DFT (r2SCAN) gives ThHg<sub>2</sub> (P6/mmm) a calculated density of 13.96 g/cm³, an energy relative to competing phases of 28 meV/atom, an E<sub>coh</sub> per atom of 2.62 eV/atom and a D(E<sub>F</sub>) of 0.66 per eV per atom.